First-principles data

| formula | space group | system | theory | remark | net magnetization [μ_B/atom] |
|---|---|---|---|---|---|
| NiFe | - | slab cut parallel to the (101) plane, ~10 Å slab cut parallel to {111} of the cubic parent structure, with Ru occupying the outermost Fe sites | GGA-PBEsol | - | 1.2 |
| manganese dioxide | - | slab cut parallel to the (100) plane, thickness ≈ 9 Å, S substituted for the outermost O | DFT-LDA | - | 1.0 |
| CoPd2Ni (110) | Pmm2 | thickness t = 10.6 Å | RPBE | - | 0.8 |
| Mn2SiGe (100) | P2_1 | thickness t = 9.1 Å | GGA-PBEsol | - | 0.8 |
| L12 Fe3Ni | - | - | revPBE | - | 1.6 |
| MnBi2Se2Te2 | R-3m | - | r²SCAN+rVV10 | - | 0.7 |
| MnVO4 | Pmn21 | - | WC | - | 0.7 |
| chromium | - | slab cut parallel to the (001) plane, thickness ≈ 10 Å, Mn substituted for the outermost Cr | r²SCAN | doubtful | 0.8 |